[PBE+D3(BJ)] VSeTe in P-3m1, P-3m1 order with 10% unlike pairs: calculated density = 6.557 g/cm³, avg. NN distance rNN = 2.548 angstrom
[DFT (PBEsol)] In3Ga2AlP6 in C2: calculated density = 4.251 g/cm³, avg. NN distance rNN = 2.417 angstrom, unit cell dimension a = 12.70 angstrom, unit-cell edge length b = 5.648 angstrom, c-axis lattice parameter = 8.015 angstrom, cell angle beta (conventional cell) = 108.8 °
[DFT (PBE)] body-centered tetragonal indium, +3.6% biaxial strain parallel to (001): calculated density = 6.861 g/cm³, avg. NN distance rNN = 3.335 angstrom, out-of-plane strain normal to (001) = -5.838 %; vs experiment: unstrained In (distorted fcc, I4/mmm): density 7.3 g/cm³
[DFT (PBEsol)] Pd2NiSi6 in I4/mmm: calculated density = 5.455 g/cm³, avg. NN distance rNN = 2.414 angstrom, unit cell dimension a = 3.877 angstrom, c-axis lattice parameter = 17.82 angstrom, mean distance d_avg of the 8 nearest atoms from the Pd site = 2.488 angstrom